Calculated properties

Crystal	Symmetry	Case	Functional	Result
BaSrMgTeO6	F-43m	electrons	HSE06+SOC	thermopower S with 1e+18 carriers/cm³ at 300 K -366 μV K⁻¹; thermopower S with 1e+19 carriers/cm³ at 300 K -179 μV K⁻¹; thermopower S with 1e+20 carriers/cm³ at 300 K -52 μV K⁻¹
In2SrP2	P63/mmc	mobile electrons	HSE06+SOC	thermopower S with 1e+18 carriers/cm³ at 300 K -218 μV K⁻¹; thermopower S with 1e+19 carriers/cm³ at 300 K -88 μV K⁻¹; thermopower S with 1e+20 carriers/cm³ at 300 K -136 μV K⁻¹; thermopower S with 1e+21 carriers/cm³ at 300 K -48 μV K⁻¹